Calculated properties

formula  symmetry  case  theory  remark  result  experimental value
Cu5GaAl2  I4/mmm  -  r2SCAN  -  electronic density of states near the Fermi level (within about 0.2 eV) 0.206 states/eV per atom  -
LiCaUF8  I-4  neutral H interstitial, 33-atom cell, from the pure elements  SevenNet-0 (machine-learned potential)  -  formation energy E_f -0.1 eV  -
ZnPo  F-43m  (110) surface, 6.7 Å film  r2SCAN+D3(BJ)-ATM+SOC  -  ionization potential 4.6 eV  -
Pd2AgGa  P4/mmm  (110) surface, 6.2 Å thick film  HSE06  -  calculated electronic band gap 0.0 eV  -
Ta5VSn2  P-4m2  niobium incorporated on the vanadium sublattice, 1 out of 4  PBEsol  -  ΔE_sub -0.3 eV  -
Al2NP  P-4m2  O substituting for N, 1 in 8  WC  doubtful: it includes the strain energy of another functional's geometry  ΔE_sub -1.8 eV  -
Fe  Fm-3m  -  HISS  -  highest spin magnetic moment among all atomic sites 2.999 μ_B  Fe (γ, Fm-3m): ordered moment = 0.7 μB (for Fe, neutron diffraction)
InGa4P4As  Cm  -  r2SCAN  doubtful  effective mass of electrons 0.10 m_0  -
RuAgBi2O6  R3  neutral vacant bismuth site (site 2 of 2), supercell size: 30 atoms, reference: pure elements  r2SCAN  -  formation energy E_f 4.0 eV  -
Nb2Fe3Al  P63/mmc  -  r2SCAN  -  ΔH_f -0.2 eV atom⁻¹  -
Ca4IrO6  R-3c  barium incorporated on the calcium sublattice (6-fold site), 1 out of 16  PBEsol  doubtful: two programs disagree under PBEsol  ΔE_sub 2.3 eV  -
Li5ReN4  Pmmn  (010) surface, 6.7 Å thick film  MS-PBEl  -  ionization potential 3.9 eV  -
Ga7Te10  R32  -  HSE06  -  calculated largest spacing between adjacent energy levels near the Fermi level 1.546 eV; calculated E_gap (HOMO-LUMO) 1.546 eV  -
Mg3Y2LuIr2Au  Amm2  -  r2SCAN  -  cell volume per atom 21 Å3/atom  -
CsCl-type CoSi  Pm-3m  Nb substituting for Co, 6.25% Nb  LDA  -  electronic density of states near the Fermi level (within about 0.4 eV) 0.731 states/eV per atom; spin polarization around the Fermi energy -6.46 %  -
SbP  R3m  sheet, 3 layers  PBEsol+D3(BJ)  -  cleaving energy 1.5 J/m2  -